Simulation summary

* Ga$_2$PSb (F-43m): r²SCAN E$_f$ -0.29 eV per atom